Q: What does r2SCAN meta-GGA give for C at the asymmetric 33.6° grain boundary (-2 -13 5)/(-3 -3 2) (Σ33) in bcc Mo (lowest arrangement found, 2.86 solute atoms per nm²) (remark: not checked against measurements; a lower structure may exist)?
A: The average E_seg per solute atom with respect to the preferred site in bulk Mo, negative if bound is -2.34 eV.